Calculated properties

Within ωB97M(2)//PBE0-D3(BJ), the gas-phase reaction Ti(nPr)(OMe)3 → TiH(OMe)3 + propene (remark: not checked against measurements) is found to have a ΔH_rxn at 298 K of 113.4 kJ mol⁻¹.

a peroxide O-O dimer (self-trapped holes, defect charge +2) in amorphous In-Ga-O (1:1 In:Ga) (on atoms within a few Å of an O site at the top of the valence band, originally bonded to Ga at 1.82 Å, Ga at 1.88 Å, In at 2.26 Å) was studied in HSE06 (relaxed in HSE06) (remark: a learned potential made the glass; not checked against measurements, and a related check on crystals missed; one site in one model), where its correlation energy U including structural relaxation equals -0.50 eV.

Within HSE06, the W_Hf defect in m-hafnium oxide (charge -2, spin 1, about C1 symmetry, nucleus: O with 2 Hf at 2.00 to 2.09 Å and 1 W at 2.03 Å, 2.03 Å from the atom with the most spin) (remark: this charge is never the stable one) is found to have a ¹⁷O A-tensor eigenvalue of smallest magnitude of -0.89 MHz, an intermediate-magnitude principal value of the ¹⁷O hyperfine tensor of 2.41 MHz, a ¹⁷O A-tensor eigenvalue of largest magnitude of 7.82 MHz and a core correction A1c to the ¹⁷O Fermi-contact hyperfine coupling of 1.93 MHz.

polar orthorhombic (Pca21) Hf0.5Zr0.5O2 with Sn on 6.25% of the cation sites (stress-free, one quasi-random Hf15Zr15Sn2O64 cell, uniform polarization reversal with oxygen crossing the cation planes, through Pbcm) was studied in r²SCAN+rVV10 (remark: not checked against measurements), where its ferroelectric switching barrier equals 147.9 meV per formula unit, its reaction energy of polarization switching, E_final − E_initial, without dopant rearrangement equals 0.6 meV per formula unit and its spontaneous polarization Ps (half the switched charge along c) equals 69.0 μC/cm2.